Task: estimate the r2SCAN+rVV10 result for the band of the O-H stretch of OH bonded to Al and In (one mode per cell) at the reacting site before the step O-H* + O-AlMe2* → (O)2AlMe* + CH4 (earlier: AlMe3 monomer binds at O-H and loses Me as CH4) on a-InGaZnO<sub>4</sub> with 6.9 surface OH sites per nm² (slab model with a cell area of 1.2 nm²) (remark: such values missed their lab check in r2SCAN+rVV10; one small patch, and a learned potential made the glass; noisy force constants).
Answer: ν̃_harm 3839 1/cm, fundamental frequency in the Morse oscillator model 3653 1/cm and harmonic vibrational frequency upon H-to-D isotopic substitution 2796 1/cm

Task: estimate the rev-vdW-DF2 result for the band of the torsion of CH3 bonded to Si (mixed with the rock of CH3 bonded to Si; one mode per cell) at the reacting site after the step SiMe3(NMe2) → SiMe3* + NMe2* on bare beta-Ga<sub>2</sub>O<sub>3</sub> (010) (slab model with a cell area of 1.4 nm²) (remark: such values missed their lab check in r2SCAN+rVV10; the product may have lower forms; less sure, as it couples to atoms that were held).
Answer: ν̃_harm 307 1/cm

Task: estimate the r2SCAN+rVV10 result for the band of the antisymmetric C-H stretch of CH3 bonded to Si (6 modes per cell) at the reacting site after the step O-H* + SiMe3(NMe2) → O-SiMe3* + HNMe2 on α-quartz SiO<sub>2</sub>(10-10), vicinal silanol density 7.6 nm⁻² (slab model with a cell area of 1.3 nm²) (remark: such values missed their lab check in r2SCAN+rVV10; the product may have lower forms).
Answer: harmonic freq. (intensity-weighted avg.) 3100 1/cm, fundamental frequency in the Morse oscillator model 2975 1/cm and harmonic vibrational frequency upon H-to-D isotopic substitution 2292 1/cm

Q: What does HSE06 at r2SCAN's lattice give for La on Hf's site next to Si on Hf's site in monoclinic HfO2 (space group P21/c) (charge -1, C1 symmetry, local vibrational mode: the highest of 3, mainly a stretch of O-Si) (remark: its lab check passed, but had no case like this; the structure may be metastable in r2SCAN)?
A: The ν<sub>harm</sub> is 958 1/cm.

Q: What does r2SCAN+rVV10 give for the band of the Si-H stretch of SiH bonded to three Si (one mode per cell) beside the reacting site before the step H2O(g) → OH* + H* (at the two atoms of one dimer (bare Si and bare Ge)) on otherwise hydrogen-saturated 2×1 silicon (001) surface (slab model with a cell area of 2.4 nm²)?
A: The ν̃_harm is 2156 1/cm, the fundamental frequency in the Morse oscillator model is 2075 1/cm and the harmonic vibrational frequency upon H-to-D isotopic substitution is 1551 1/cm.

Task: estimate the PBEsol result for the band of the Si-N stretch of NH2 bonded to Hf and Si (mixed with the motion of the slab's own bonds; symmetric Si-N stretch of N bonded to Hf and two Si; 5 modes per cell) at the reacting site after the step N-HfCl2(NH2)* + NH3 → N-HfCl(NH2)2* + HCl (earlier: HfCl4 binds at N-H and loses Cl as HCl, then NH3 replaces the grafted group's Cl with NH2, releasing HCl) on β-Si<sub>3</sub>N<sub>4</sub>(0001) with NH<sub>2</sub> and NH coverages of 6.0 and 6.0 nm⁻² (slab model with a cell area of 1.5 nm²) (remark: such values missed their lab check in r2SCAN+rVV10; the product may have lower forms; less sure, as it couples to atoms that were held).
Answer: harmonic freq. (intensity-weighted avg.) 803 1/cm

Q: What does r2SCAN+rVV10 give for the band of the O-H stretch of hydrogen-bonded OH bonded to two Al (one mode per cell) at the reacting site after the step O-H* + O-Hf(OH)3* → (O)2Hf(OH)2* + H2O (earlier: HfCl4 binds at O-H and loses Cl as HCl, then H2O replaces the grafted group's Cl with OH, releasing HCl (three times)) on hydroxylated α-Al<sub>2</sub>O<sub>3</sub>(0001) (15.3 bridging OH/nm²) (slab model with a cell area of 1.4 nm²) (remark: such values missed their lab check in r2SCAN+rVV10; the product may have lower forms)?
A: The ν̃_harm is 3523 1/cm and the harmonic vibrational frequency upon H-to-D isotopic substitution is 2565 1/cm.

Q: What does rev-vdW-DF2 give for the band of the bend of CH bonded to two C and Pt (the 7th highest in wavenumber of 7 such; 2 modes per cell) at the reacting site after the step Pt(MeCp)Me3 → Pt(MeCp)Me2* + Me* on Ru(0001), with a quarter layer of O in hcp hollows (2×2) (1.0 nm² cell) (remark: such values missed their lab check in r2SCAN+rVV10; the product may have lower forms)?
A: The harmonic freq. (intensity-weighted avg.) is 767 1/cm.

Q: What does r2SCAN+rVV10 give for the band of the umbrella of CH3 bonded to Al (one mode per cell) at the reacting site after the step AlHMe2 → AlMe2* + H* on clean Mo(110) (slab model with a cell area of 1.1 nm²) (remark: such values missed their lab check in r2SCAN+rVV10; the product may have lower forms)?
A: The ν̃_harm is 1187 1/cm and the harmonic vibrational frequency upon H-to-D isotopic substitution is 928 1/cm.

Task: estimate the PBEsol at r2SCAN's lattice result for the (F<sub>O</sub> + H<sub>i</sub>) complex in bromellite (beryllium monoxide) (charge 0, Cs symmetry, local vibrational mode: the highest of 3, an asymmetric Be-H-Be stretch) (remark: rough, as the stretch pulls hard on its neighbours).
Answer: ν<sub>harm</sub> 2398 1/cm

Task: estimate the r2SCAN+rVV10 result for the band of the antisymmetric C-H stretch of CH3 bonded to N (the lower in wavenumber of 2 such; 9 modes per cell) at the reacting site after the step S-H* + Hf(NMe2)4 → S-Hf(NMe2)3* + HNMe2 on Ge(100)-(2×1):H,SH (one of each per dimer, SH at the same end of every dimer in a row) (slab model with a cell area of 1.3 nm²) (remark: the product may have lower forms).
Answer: harmonic freq. (intensity-weighted avg.) 2996 1/cm, fundamental frequency in the Morse oscillator model 2864 1/cm and harmonic vibrational frequency upon H-to-D isotopic substitution 2219 1/cm

Task: estimate the HSE06 at r2SCAN's lattice result for the (N<sub>O</sub> + N<sub>O</sub>) complex in magnesium monoxide (charge +3, C2v symmetry, local vibrational mode: the highest of 2, mainly a stretch of N-N) (remark: its lab check passed, but had no case like this).
Answer: ν<sub>harm</sub> 1968 1/cm

Q: What does rev-vdW-DF2 give for the band of the antisymmetric Mo-Cl stretch of Cl bonded to Mo and W (one mode per cell) at the reacting site before the step MoCl4* → MoCl3* + Cl* (earlier: MoCl5 dissociates at its bond to Cl) on clean W(110) (slab model with a cell area of 1.1 nm²) (remark: such values missed their lab check in r2SCAN+rVV10)?
A: The ν̃_harm is 301 1/cm.

Q: What does r2SCAN give for the (Mg<sub>Si</sub> + Ti<sub>Si</sub>) complex in 4H-carborundum (space group P6<sub>3</sub>mc, hexagonal) (4H polytype, charge -1, C1 symmetry, local vibrational mode: the highest of 4, mostly of atoms other than the defect's Mg, in a phonon gap) (remark: its lab check passed, but had no case like this)?
A: The ν<sub>harm</sub> is 705 1/cm.

Q: What does rev-vdW-DF2 give for the band of the rock of CH3 bonded to Si (the highest in wavenumber of 3 such; 3 modes per cell) at the reacting site after the step O-H* + SiMe3(NMe2) → O-SiMe3* + HNMe2 on OH/H-terminated GaAs(110) (one OH on each surface Ga, one H on each surface As) (slab model with a cell area of 1.4 nm²) (remark: the product may have lower forms)?
A: The harmonic freq. (intensity-weighted avg.) is 835 1/cm.

Task: estimate the rev-vdW-DF2 result for the band of the C-H stretch of CH bonded to two C and Co (5 modes per cell) at the reacting site after the step CoCp(CO)2 → Co(C5H5)(CO)* + CO* on clean Ir(111) (slab model with a cell area of 1.0 nm²) (remark: such values missed their lab check in r2SCAN+rVV10; the product may have lower forms).
Answer: harmonic freq. (intensity-weighted avg.) 3138 1/cm